Calculated properties

compound; symmetry; theory; result
LiGdO2; P21/c; r2SCAN; "energy above the hull (EAH) 11 meV/atom; atomisation energy per atom 5.88 eV per atom; volumetric mass density 5.99 g/cm3"
Sn₃CuNi₄La₂; P-4m2; r2SCAN; "La 5d projected DOS at the Fermi level (states/eV per La atom) 0.75; La 4f projected DOS at the Fermi level (states/eV per La atom) 0.084; Ni 3d projected DOS at the Fermi level (states/eV per Ni atom) 0.68; Cu 3d projected DOS at the Fermi level (states/eV per Cu atom) 0.16; Sn 5s projected DOS at the Fermi level (states/eV per Sn atom) 0.042; Sn 5p projected DOS at the Fermi level (states/eV per Sn atom) 0.51"
Ir3GeB; P21/m; r2SCAN; cell volume per atom 13.1 Å³ per atom
AlRh₃Hf₂; P-3m1; r2SCAN; "mean Hf Bader volume 12.8 Å^3; mean Rh Bader volume 21.1 Å^3; mean Al Bader volume 7.4 Å^3"
MnTl₂CsCl₅; I4/mcm; r2SCAN+U+rVV10; "m* of holes parallel to the (001) plane 0.93 mₑ; hole mass parallel to the c-axis 26 mₑ"
YPTe; Pnma; HSE06; "theoretical direct gap Eg^dir 0.92 eV; bandgap calculated with spin–orbit coupling (SOC) 0.36 eV; theoretical SOC-corrected minimum direct gap 0.86 eV"
ZnCu₆Pt; P4/mmm; r2SCAN; "Pt 5d projected DOS at the Fermi level (states/eV per Pt atom) 0.28; Cu 3d projected DOS at the Fermi level (states/eV per Cu atom) 0.098; Zn 3d projected DOS at the Fermi level (states/eV per Zn atom) 0.008"
Pd₂ZrHf; P4/mmm; r2SCAN; "σ_abs/V for a small spherical nanoparticle in water at λ = 400–700 nm 32 μm²/μm³; σ_abs/V for a small spherical nanoparticle in water at λ = 700–1350 nm 4.5 μm²/μm³"
BiSnPd₂Ba; P2₁/m; r2SCAN+rVV10; "CIE 1976 lightness 78; CIELAB a* (+ red, − green) 2; b* 17; CIELAB chroma C* 17"
CaLaRh2In4; Amm2; r2SCAN; "per-atom electron population of the occupied La(5d) states 2.2; centre of gravity of the occupied La 5d states with respect to the Fermi energy -2.63 eV; per-atom electron population of the occupied La(4f) states 0.2; centre of gravity of the occupied La 4f states with respect to the Fermi energy -1.72 eV; per-atom electron population of the occupied Rh(4d) states 8.5; centre of gravity of the occupied Rh 4d states with respect to the Fermi energy -2.22 eV"
CuPd₃Zr₂; P4mm; r2SCAN; "elastic stiffness constant C11 207 GPa; elastic stiffness constant C12 142 GPa; elastic stiffness constant C13 112 GPa; elastic stiffness constant C33 277 GPa; elastic stiffness constant C44 57.3 GPa; elastic stiffness constant C66 94.9 GPa"
Pd2Pt7; P-31m; r2SCAN; "elastic stiffness constant C11 342 GPa; elastic stiffness constant C12 201 GPa; elastic stiffness constant C13 196 GPa; elastic stiffness constant C33 338 GPa; elastic stiffness constant C44 46.3 GPa; elastic stiffness constant C15 11.3 GPa"
BiSn₂In₈; C2/m; r2SCAN; "per-atom electron population of the occupied Sn(5p) states 2.4; centre of gravity of the occupied Sn 5p states with respect to the Fermi energy -3.14 eV; per-atom electron population of the occupied Bi(6s) states 1.8; centre of gravity of the occupied Bi 6s states with respect to the Fermi energy -10.62 eV; per-atom electron population of the occupied Bi(6p) states 3.1; centre of gravity of the occupied Bi 6p states with respect to the Fermi energy -2.42 eV"
AgTbBaS₃; C2/m; r2SCAN+rVV10; "per-atom electron population of the occupied Ag(4d) states 9.9; occupied Ag 4d band centre relative to the VBM -3.33 eV; per-atom electron population of the occupied Ba(5p) states 6.0; occupied Ba 5p band centre relative to the VBM -12.41 eV; per-atom electron population of the occupied Tb(5d) states 1.8; per-atom electron population of the occupied S(3p) states 5.0"
C₆H₁₈Cl₄MnN₂; P2₁/c; r2SCAN+rVV10; "largest local spin moment inside an integration sphere 4.39 Bohr magnetons; average spin splitting in the highest 1 eV of occupied states 0.005 eV; average spin splitting in the lowest 1 eV of unoccupied states 0.004 eV; ΔE (lowest non-altermagnetic order minus lowest altermagnetic order) 0.0 meV per magnetic atom"
Pt₇MgSb₂; I4/mmm; r2SCAN; "unscreened plasma energy of the conduction electrons 5.52 eV; lowest principal unscreened plasma frequency 5.36 eV; lowest bulk plasmon energy 19.75 eV; plasmonic quality factor −ε1/ε2 at 633 nm 0.32; solar absorptance of an opaque sample 35 %; VLT (10 nm film) 19 %"
PtRhCr₂; I-4m2; r2SCAN; "Fermi-level DOS including spin-orbit effects 1.02 per eV per atom; spin-orbit-corrected cohesive energy E_coh 4.54 eV per atom"
Rb2Pu2ZrTe6; C2/m; r2SCAN+rVV10; electron effective mass along b 23 mₑ
CaY3Au4; R-3m; r2SCAN; E_form -0.90 eV per atom
Zr₃GeB; Cmcm; r2SCAN; "minimum Zr–B interatomic distance 2.37 Å; minimum Zr–Ge interatomic distance 2.84 Å"
YPtZn3; P21/m; r2SCAN; "reflectance at a wavelength of 450 nm 56 %; reflectance at a wavelength of 550 nm 63 %; reflectance at a wavelength of 633 nm 65 %; reflectance at a wavelength of 650 nm 65 %"
TiMnTe₃; R-3; r2SCAN+rVV10; "Mn 3d projected DOS at the Fermi level (states/eV per Mn atom) 0.041; Ti 3d projected DOS at the Fermi level (states/eV per Ti atom) 0.32; Te 5s projected DOS at the Fermi level (states/eV per Te atom) 0.001; Te 5p projected DOS at the Fermi level (states/eV per Te atom) 0.026"
GdHBrCl; P-6m2; r2SCAN+rVV10; E_form -1.91 eV per atom
Ti₂Cs₂S₉; R3; r2SCAN+rVV10; "Pugh's ductility index (B/G) 2.18; longitudinal sound velocity vL 3.16 km s⁻¹; speed of sound (transverse waves) 1.69 km s⁻¹; vm 1.88 km s⁻¹; Debye temperature θD 187 K; minimum lattice thermal conductivity κ_min 0.41 W/(m·K)"
TmAg2In; Fm-3m; r2SCAN; "absorptive part of the interband relative permittivity at 0.5 eV 18; absorptive part of the interband relative permittivity at 0.75 eV 11; absorptive part of the interband relative permittivity at 1 eV 18; absorptive part of the interband relative permittivity at 1.25 eV 25; absorptive part of the interband relative permittivity at 1.5 eV 22; absorptive part of the interband relative permittivity at 2 eV 24"
ZrV4W; F-43m; r2SCAN; E_form 0.02 eV per atom
C₇H₇NO; P2₁/c; r2SCAN+rVV10; "per-atom electron population of the occupied N(2p) states 3.0; occupied N 2p band centre relative to the VBM -6.07 eV"
BeSrRbCl₅; C2/c; r2SCAN; r2SCAN band gap without spin-orbit coupling 6.08 eV
C9H9ClN4O; P-1; r2SCAN+rVV10; "mean C Bader volume 9.1 Å^3; mean H Bader volume 5.5 Å^3; mean O Bader volume 17.1 Å^3; mean N Bader volume 12.3 Å^3; mean Cl Bader volume 31.1 Å^3"
Eu₂CeSi₄; Immm; r2SCAN; "europium electric field gradient (Vzz) -2.05 ×10²¹ V/m²; quadrupole asymmetry parameter for europium 0.42; Eu NQCC (absolute value) 44.8 MHz; frequency of the uppermost Eu NQR line 13.0 MHz"
GdTa4O12; Pm; r2SCAN; volume magnetization μ0M 0.40 T
SnRuCoMn; F-43m; r2SCAN; "average QTAIM charge of Mn 0.69 e; average QTAIM charge of Co -0.14 e; average QTAIM charge of Ru -0.92 e; average QTAIM charge of Sn 0.37 e"